Formula & Case & Functional & Remark & Transition-state energy (relative to the separated reactants) [eV] & Activation barrier (from the adsorbed state) [eV] & Shift of the transition-state energy by the inhibitor (inhibited less uninhibited surface, each at its best site) [eV] \\
\hline
amorphous SiO$_2$ with 4.1 OH/nm² & reaction O-H* + MoCp2H2 → O-MoH(C5H5)2* + H2 (MoCp2H2 = bis(cyclopentadienyl)dihydridomolybdenum) at a full inhibitor layer of (dimethylamino)trimethylsilane (bound by SiMe3(NMe2) + H* → SiC3H9* + C2H7N; 2.8 per nm²), cell footprint 1.45 nm² & optB88-vdW//r²SCAN+rVV10 & not checked against measurements; from a constrained structure, not a true saddle; one patch of a glass that a learned potential made; the slab has a lower form & 2.78 & 3.57 & 2.95 \\